Simulation summary

crystal	symmetry	system	theory	film's refractive index n at 365 nm	film's extinction coefficient k at 365 nm
Au₃Pd₄	No. 166	gap: HSE06, wavelength: 365, period: 100, width: 30, height: 150	PBEsol, with independent particles	1.45	2.60
alpha-lanthanum metaborate	-	gap: own, wavelength: 365, pitch: 164, height: 292	r2SCAN, with independent particles	1.85	0.00
As₂F₂OSr₂Ti₂	No. 139	gap: own, wavelength: 365, period: 100, width: 30, height: 150	r2SCAN, with independent particles	2.68	1.52
Cu₂Si₂Y	No. 139	gap: HSE06, wavelength: 365, period: 100, width: 30, height: 150	PBEsol, with independent particles	2.58	2.53
V2Cu	P21/m	gap: HSE06, wavelength: 365, period: 100, width: 30, height: 150	r2SCAN, with independent particles	2.82	3.49
C₄HfIn₄	No. 164	gap: own, wavelength: 365, period: 100, width: 30, height: 150	PBEsol, with independent particles	3.24	2.20
Sb₂SrZn₂	No. 164	gap: HSE06, wavelength: 365, period: 100, width: 30, height: 150	PBEsol, with independent particles	2.97	3.26
CaSrTl	No. 62	gap: HSE06, wavelength: 365, period: 100, width: 30, height: 150	PBEsol, with independent particles	1.36	2.05
AlOs₂Ta	No. 225	gap: HSE06, wavelength: 365, period: 100, width: 30, height: 200	r2SCAN, with independent particles	5.51	3.10
Co₃Fe₂Ga	No. 164	gap: HSE06, wavelength: 365, period: 100, width: 30, height: 150	PBEsol, with independent particles	1.77	3.22
NRe₃	No. 187	gap: HSE06, wavelength: 365, period: 100, width: 30, height: 200	r2SCAN+rVV10, with independent particles	4.40	2.67
N₄ScZr₃	No. 221	gap: HSE06, wavelength: 365, period: 100, width: 30, height: 150	PBEsol, with independent particles	1.99	0.53
Ba3Ge6O9N4	P3	gap: G0W0, wavelength: 365, pitch: 164, height: 292	r2SCAN with the gap of G0W0 from r2SCAN, with independent particles	1.85	0.00
BaNiS₂	No. 129	gap: HSE06, wavelength: 365, period: 100, width: 30, height: 150	r2SCAN, with independent particles	2.41	0.87